Calculations on the point defect Hg_Ga in zinc-blende GaP (F-43m) (charge -1, atom: P with 3 Ga at 2.32 Å and 1 Hg at 2.49 Å, 2.5 Å from the defect) with HSE06 ΔSCF on r²SCAN geometries (remark: such values missed their lab check, which had only other elements; one k-point can split like atoms by about 0.3 eV) yield a P 2p core-level binding energy shift from the defect-free crystal of -0.64 eV.
Calculations on the point defect Ga_P in zinc-blende InP (charge +4, atom: P with 4 In at 2.55 to 2.72 Å and 1 Ga at 2.70 Å, 2.7 Å from the defect) with PBEsol ΔSCF on r²SCAN geometries (remark: such values missed their lab check, which had only other elements; one k-point can split like atoms by about 0.3 eV) yield a P 2p core-level binding energy shift from the defect-free crystal of 1.10 eV.
With HSE06 ΔSCF on r²SCAN geometries, we obtain for the P_Si–S_C pair in 4H-SiC (4H polytype, charge +1, on the Si site with 4 C at 1.88 to 1.89 Å and the C site with 4 Si at 1.88 to 1.90 Å, atom: P with 3 C at 1.81 Å and 3 Si at 2.47 to 2.48 Å, part of the defect) (remark: such values missed their lab check, which had only other elements) a P 2p core-level binding energy shift relative to substitutional P on the Si site in charge state +1 of -1.83 eV.
With PBEsol ΔSCF on r²SCAN geometries, we obtain for the P_Si–V_Zr pair in tetragonal ZrSiO4 (I41/amd) (charge -3, atom: P with 4 O at 1.50 to 1.58 Å, part of the defect) (remark: such values missed their lab check, which had only other elements) a P 2p core-level binding energy shift relative to substitutional P on the Si site in charge state +1 of -1.56 eV.